Ba7Zn8Hf(CO3)8F16 in P1
functional: DFT-r2SCAN
ρ_calc: 4.88 g/cm^3
energy relative to the most stable decomposition products: 106 meV per atom
cohesive energy: 5.23 eV atom⁻¹

La24Al7MoO48 in Cm
functional: DFT-PBEsol
ΔHf: -3.33 eV atom⁻¹

Ta4Al2C in Fd-3m
functional: DFT-r2SCAN
bulk modulus B: 220 GPa

Cr3Si-type V3As
functional: DFT-r2SCAN
mean atomic volume: 13.0 Å³ per atom

KAlMo2O8(0001) surface in P-3m1
functional: HSE06, as a correction to r²SCAN+rVV10
ionization energy (HSE06): 7.46 eV
electron affinity χ calculated with HSE06: 2.06 eV

Bi2(SeO3)2(SeO4) in C2/c
functional: DD-r²SCANH with spin-orbit coupling
DD-r²SCANH direct–fundamental gap difference Eg,dir − Eg: 0.10 eV

Th2Mo2C3 in C2/m, neutral C vacancy, at the C-rich extreme
functional: DFT-r2SCAN
E_form: 1.92 eV

SmFeSi in P4/nmm
functional: DFT-r2SCAN
ρ_calc: 6.82 g/cm^3
energy relative to the most stable decomposition products: 62 meV per atom
electronic DOS g(EF): 0.68 per eV per atom